Calculated properties

MgCdSSe (R3m) by PBEsol → calculated minimum direct band gap 1.300 eV
MoWSeTe2S (P3m1), +1.5% (0001) biaxial strain by HSE06 → calculated minimum direct band gap 1.081 eV